Computed values

[r²SCAN] spinel MgV2O4 [Fd-3m], Ca substituting for V, 25% Ca (remark: not the ground state): lattice parameter along the a axis = 8.572 Å, mean distance between the dopant and its 6 nearest neighbours = 2.223 Å, relative variation of the volume per atom = 6.344 %
[HSE06] fluorite-type MgF₂: lattice parameter along the a axis = 4.928 Å, ρ = 3.459 g/cm³, avg. NN distance rNN = 2.134 Å, mean bond length at the Mg site for 8-fold coordination = 2.134 Å; vs measured: MgF2 (sellaite, P42/mnm): density 3.18 g/cm³